{"compound": "gaseous VCpF", "system": "name: (cyclopentadienyl)fluorovanadium", "method": "r²SCAN-D4//ωB97X-D3(BJ)", "remark": "not checked against measurements; a ground state's spin is unsure; the ion is at best metastable", "negative-ion vertical detachment energy [eV]": 0.47}
{"compound": "reaction HCOOH* → HCO* + OH* on Ru(0001) precovered with 1.3 hfac per nm²", "system": "1.59 nm² cell, hfac: hexafluoroacetylacetonate", "method": "optB88-vdW//rev-vdW-DF2", "remark": "the same calculation in rev-vdW-DF2 missed its lab check on clean surfaces' barriers", "reverse activation barrier from the separately adsorbed products [eV]": 0.75}
{"compound": "α-quartz SiO2", "system": "Si-site P next to Si-site Sn, charge 0, C1 symmetry, atom: the defect's P, with 4 O as neighbours", "method": "RPBE at r²SCAN's lattice", "Einstein wavenumber ν̃_E in the stiffest direction with the remaining atoms held fixed [cm^-1]": 785}
{"compound": "the reaction Ru(Me-amd)* → Ru* + Me-amd* on Al/Ru-terminated RuAl(110)", "system": "Me-amd: N,N'-dimethylacetamidinate", "method": "rev-vdW-DF2", "remark": "this method missed its lab check", "Ea from the adsorbed reactant [eV]": 0.67}
{"compound": "rutile GeO2", "space_group": "P42/mnm", "system": "Ir on Ge's site, charge +1, spin 1, about D2h symmetry, nucleus: Ge with 6 O at 1.87 to 1.95 Å, 3.47 Å from the atom with the most spin, mean of 4 alike", "method": "HSE06", "CQ(⁷³Ge) [MHz]": 19.3, "asymmetry parameter η": 0.83, "spin density integrated over the atom's Voronoi cell [electrons]": -0.001, "s contribution to the site's PAW-sphere spin magnetisation [electrons]": -0.001, "spin-up minus spin-down p occupation in the atom's PAW sphere [electrons]": -0.001}
{"compound": "the reaction CH3C(CH)NC(CH2)NC(CH2)CH3* → CH3C(CH)NC(CH2)NC(CH2)CH2* + H* on Al/Cu-terminated η2-CuAl(001) (axes b < c < a)", "method": "rev-vdW-DF2", "remark": "not checked against measurements", "energy of reaction with all species adsorbed separately [eV]": 0.54}
{"compound": "ZrN", "space_group": "Fm-3m", "system": "uniaxial deformation normal to the (100) planes, Poisson effect suppressed", "method": "r²SCAN", "remark": "past the first instability in r2SCAN", "strain energy at 12% tensile strain [meV atom⁻¹]": 188.9, "strain energy at 15% tensile strain [meV atom⁻¹]": 263.1, "strain energy at 18% tensile strain [meV atom⁻¹]": 335.7}
{"compound": "near-interfacial C_i defect in an a-HfO2/a-InGaZn4O7 stack", "system": "1.7 Å into the amorphous InGaZn4O7 from interface 2, bonded to 3 O at charge +4, bonded to 2 O + 1 Zn at charge +2, Fermi level at the VBM of amorphous InGaZn4O7, against graphite", "method": "r²SCAN", "remark": "one site in one model; not checked against measurements", "E_f (q = +2) [eV]": -1.06}